DFT results

AlN(10-10) with 1 ML of NH2 on Al and 1 ML of H on N (1 ML = one per top-layer atom of that element), Hf atom (bonded to 4 Cl, and to 2 N of the surface) of intact adsorbed HfCl4, coverage 1.08 per nm² / r2SCAN+rVV10 / smallest bonded Hf–Cl distance 2.36 Å / d_max(Hf–Cl) 2.44 Å / minimum Hf–N bond distance to the substrate 2.33 Å / maximum Hf–N bond distance to the substrate 2.34 Å / z coordinate relative to the highest non-hydrogen atom of the slab without adsorbate 1.8 Å
dried a-SiO2 slab with a free OH coverage of 1.4 nm⁻² and strained Si exposed at the surface, Hf atom (bonded to 4 Cl, and to O of the surface) of intact adsorbed HfCl4, coverage 0.69 per nm² / r2SCAN+rVV10 (remark: one small patch, and a learned potential made the glass; the surface is metastable, as it has a lower form; at best metastable, as a reacted form is lower) / smallest bonded Hf–Cl distance 2.31 Å / d_max(Hf–Cl) 2.36 Å / adsorbate–surface Hf–O bond length 2.30 Å / z coordinate relative to the highest non-hydrogen atom of the slab without adsorbate 0.5 Å
bare Cu(111) surface, Hf atom (bonded to 2 Cl and 10 C) of intact adsorbed HfCp2Cl2, coverage 1.14 per nm² / r2SCAN+rVV10 / smallest bonded Hf–Cl distance 2.40 Å / d_max(Hf–Cl) 2.47 Å / smallest bonded Hf–C distance 2.47 Å / d_max(Hf–C) 2.52 Å / z coordinate relative to the highest non-hydrogen atom of the slab without adsorbate 4.4 Å
a-HfO2 (6.7 OH/nm²), Hf atom (in Cl3Hf; bonded to 3 Cl, and to 2 O of the surface) of the adsorbed product of the step O-H* + HfCl4 → O-HfCl3* + HCl, coverage 0.84 per nm² / r2SCAN+rVV10 (remark: one small patch, and a learned potential made the glass; the product may have lower forms) / smallest bonded Hf–Cl distance 2.35 Å / d_max(Hf–Cl) 2.47 Å / minimum Hf–O bond distance to the substrate 1.86 Å / maximum Hf–O bond distance to the substrate 2.12 Å / z coordinate relative to the highest non-hydrogen atom of the slab without adsorbate 0.4 Å